When unstrained Si3N4 (P63/m) is measured, the static permittivity is 7.9 (ceramic, hot-pressed, at 10 GHz). Calculations on β-trisilicon tetranitride (biaxially strained by +2.4% in the (0001) plane) with GGA-PBEsol yield a low-frequency dielectric constant of 8.3.
Calculations on HfSnS4 (P-3m1) (at 1 GPa) with PBE+D3(BJ) yield a low-frequency dielectric constant of 22.3.
Calculations on gamma-tin difluoride (P41212) with GGA-PBEsol yield a low-frequency dielectric constant of 17.4.
Calculations on LiGaF4 (P-43m) with GGA-PBEsol yield a low-frequency dielectric constant of 8.4.
With GGA-PBE, we obtain for zinc(II) fluoride (ZnF2) (Fm-3m) a low-frequency dielectric constant of 15.4.
Calculations on cubic antiperovskite lithium oxide chloride (biaxially strained by +2.25% in the (111) plane) with GGA-PBEsol yield a low-frequency dielectric constant of 17.4.
Calculations on RbLaS2 (R-3m) (-1.6% axial strain in the [0001] direction) with GGA-PBEsol yield a low-frequency dielectric constant of 12.4.
Calculations on delafossite ScCuO2 (R-3m) (+0.75% shear strain between [11-20] and [1-100]) with GGA-PBEsol yield a low-frequency dielectric constant of 13.5.